DFT results

Formula & Space group & Case & Functional & Remark & Result \\
\hline
cubic Mg$_{3}$ZnO$_{4}$ & Pm$\bar{3}$m, No. 221 & - & HSE & - & calculated lowest direct bandgap 5.29 eV \\
triclinic Ag$_{2}$HfTiO$_{5}$ & P1, No. 1 & - & r²SCAN & - & average volume per atom 13.4 Å3/atom \\
hexagonal Zr$_{3}$Co$_{3}$Ge$_{2}$As & P$\bar{6}$2m, No. 189 & double counting: fixed, bands: pbesol, kelvin: 600 & PBEsol+DMFT at 600 K with a fixed double counting, paramagnetic & - & DMFT bandgap E$_{g}$ in the PM phase 0.0 eV; m*/m$_{DFT}$ from DMFT 1.69; DMFT electronic specific heat coefficient per formula unit 46.8 mJ/(mol K²); largest long-time local moment (z component, paramagnetic DMFT) 0.51 μB; max. local √⟨m_z²⟩ (DMFT) 1.50 μB \\
trigonal CoSbF$_{6}$ & P$\bar{3}$, No. 147 & - & r²SCAN+U+rVV10 & - & E$_{form}$ -2.40 eV per atom \\
monoclinic Mn$_{4}$O$_{5}$(OH)$_{3}$ & Pm, No. 6 & - & r²SCAN+U & - & average volume per atom 8.7 Å3/atom \\
Mn2Ti3N5 & C2/m & - & r²SCAN & - & mass per unit volume 5.42 g/cm3; energy relative to competing phases 67 meV per atom; E$_{coh}$ 5.79 eV per atom; DOS at E$_{F}$ 0.26 per eV per atom \\
Ca2ScAsS2 & I4/mmm & - & r²SCAN+rVV10 & - & mass per unit volume 3.34 g/cm3; energy relative to competing phases 17 meV per atom; E$_{coh}$ 5.15 eV per atom; DOS at E$_{F}$ 0.04 per eV per atom \\
rhombohedral HfNbNi$_{2}$ & R3m, No. 160 & - & r²SCAN & the magnetic order is undecided & site magnetic moment (max.) 0.06 μB; magnetisation μ$_{0M}$ 0.01 T; modulus of the electron spin polarization P(E$_{F}$) 5 %; min(E$_{non}$-FM) − E$_{FM}$ 0.0 meV per magnetic atom \\
CuSc2O4 & P21/c & - & r²SCAN & the magnetic order is undecided & net magnetic moment μ 0.14 μB/atom \\
triclinic RbSmGaH$_{7}$ & P$\bar{1}$, No. 2 & - & r²SCAN & - & average volume per atom 16.3 Å3/atom \\
RbFeO2 & P42/mnm & - & r²SCAN+U & - & net magnetic moment μ 0.00 μB/atom \\
yttrium monoaluminate perovskite & - & - & HSE & - & calculated lowest direct bandgap 7.36 eV \\